Crystal	System	Method	Y-N distance (center to ligand) [Å]	Smallest N-Y-N angle [degrees]	Largest N-Y-N angle [degrees]
gaseous Y(NCO)3⁻	doublet, anion of: tris(isocyanato)yttrium	ωB97X-D3(BJ)	2.217	112	113